DFT results

At the r2SCAN+rVV10 level, the AuGaSe3Zn (010) surface [#8] shows a surface energy γ of 0.33 J/m².
At the r2SCAN+rVV10 level, the AsBiIn2 (101) surface [#122] shows a surface energy γ of 0.64 J/m².
At the r²SCAN level, the La2O5Sr2 (001) surface [#64] shows a surface energy γ of 0.99 J/m².
At the r2SCAN+rVV10 level, the Sb2Tm5 (151) surface [#63] shows a surface energy γ of 1.15 J/m².
According to r2SCAN+rVV10, the GeHfTe3 (001) surface [#62] has a surface energy γ of 0.16 J/m².
At the r²SCAN level, the (10-12) surface of ThAuSi [P-6m2] shows a surface energy γ of 1.59 J/m².
At the r²SCAN level, the Al(NO3)3·6H2O (100) surface [#15] shows a surface energy γ of 0.16 J/m².
According to r2SCAN+rVV10, the (11-1) surface of rubidium tungstate (Rb2WO4) [#12] has a surface energy γ of 0.35 J/m².